Simulation summary

## clean (111) surface of nickel, Cl atom (in ClMoO2; bonded to Mo) of the adsorbed product of the step MoO2Cl2 → MoO2Cl* + Cl*, adsorbed at a surface density of 1.20 × 10¹⁴ per cm²
r2SCAN+rVV10 results
remark: the product may have lower forms
bonded Cl–Mo distance: 2.27 Å
height along the surface normal, measured from the adsorbate-free slab's topmost heavy atom: 3.6 Å